Simulation summary

amorphous Hf2Si2O5N2, reaction Hf-O + NH3 → Hf-NH2 + H-O of one molecule with one Hf-O bond, at one 2.03 Å bond picked as typical, with the attacked Hf bonded to 5 O and 1 N, and the leaving O to 1 Si and 2 Hf at angles of 84° and 131° to the bond, before the molecule comes | r2SCAN+rVV10 (remark: a learned potential made the glass) | Bader charge on Hf at the site of attack: 2.63 e | net Bader charge on the departing O: -1.50 e